DFT results

Au4SbAs (P4mm)
functional: PBE
formation enthalpy: 0.10 eV atom⁻¹

tantalum titanium carbide TaTi2C3 (Immm)
functional: PET-MAD-S 1.6 (machine-learned potential)
formation enthalpy: -1.00 eV atom⁻¹

intermetallic IrCo6 (Cmcm)
functional: SevenNet-l3i5 (machine-learned potential)
formation enthalpy: 0.15 eV atom⁻¹

TiHf2SiO8 (I-4m2)
functional: r2SCAN
formation enthalpy: -3.52 eV atom⁻¹

Ge2Si5C5 (Cm)
functional: rVV10
formation enthalpy: 0.55 eV atom⁻¹

intermetallic TaNbIr2 (P4/mmm)
functional: MACE-MPA-0 (machine-learned potential)
formation enthalpy: -0.56 eV atom⁻¹

potassium strontium bromide KSrBr3 (P4/mbm)
functional: PET-OMAD-S (machine-learned potential)
formation enthalpy: -2.06 eV atom⁻¹

GaIn3Se2S2 (P3m1)
functional: revPBE+D3(BJ)
remark: doubtful: it includes the strain energy of another functional's geometry
formation enthalpy: -0.53 eV atom⁻¹

magnesium nickel vanadium oxide MgNi3V4O12 (C2/m)
functional: PBE+U
formation enthalpy: -2.04 eV atom⁻¹

lithium tantalum niobium oxide Li2TaNbO6 (Amm2)
functional: PBEsol
formation enthalpy: -2.57 eV atom⁻¹

Ru4GeSi3 (R3)
functional: PBEsol
formation enthalpy: -0.60 eV atom⁻¹

δ-MoN (P63mc)
functional: PBEsol
formation enthalpy: -0.60 eV atom⁻¹
expt.: MoN (phase not stated): formation enthalpy -17 kcal/mol

SnGeSb4S8 (Cm)
functional: PET-OMAD-S (machine-learned potential)
formation enthalpy: -0.24 eV atom⁻¹

TlCsGe2Cl6 (P4/mmm)
functional: PBE
remark: doubtful: it includes the strain energy of another functional's geometry
formation enthalpy: -1.14 eV atom⁻¹

TiAlN (P31m)
functional: LDA
remark: doubtful: it includes the strain energy of another functional's geometry
formation enthalpy: -1.00 eV atom⁻¹

gamma-trigermanium tetranitride (Fd-3m)
functional: TPSS
remark: doubtful: it includes the strain energy of another functional's geometry
formation enthalpy: 0.03 eV atom⁻¹
expt.: Ge3N4 (phase not stated): formation enthalpy -61.9 kJ/mol (298 K)

scandium indium aluminum nitride Sc2InAlN4 (P2/m)
functional: PET-OMAD-S (machine-learned potential)
formation enthalpy: -1.25 eV atom⁻¹

intermetallic SrAuBi (P63/mmc)
functional: PET-OMAD-S (machine-learned potential)
formation enthalpy: -0.73 eV atom⁻¹

zirconium platinum sulfide ZrPtS4 (P2/m)
functional: LDA
remark: doubtful: it includes the strain energy of another functional's geometry
formation enthalpy: -0.96 eV atom⁻¹

Ga4VNbSc2Sb4 (C222)
functional: PW91
remark: doubtful: it includes the strain energy of another functional's geometry
formation enthalpy: -0.24 eV atom⁻¹

CdHgTe2 (R3m)
functional: PBE+D3(BJ)
formation enthalpy: -0.22 eV atom⁻¹

potassium sodium titanium fluoride KNaTiF6 (F-43m)
functional: rSCAN
remark: doubtful: it includes the strain energy of another functional's geometry
formation enthalpy: -3.47 eV atom⁻¹

nickel selenide Ni5Se8 (C2/m)
functional: LDA
remark: doubtful: it includes the strain energy of another functional's geometry
formation enthalpy: -0.30 eV atom⁻¹

Ge2InGaTe5 (P3m1)
functional: rVV10
formation enthalpy: -0.14 eV atom⁻¹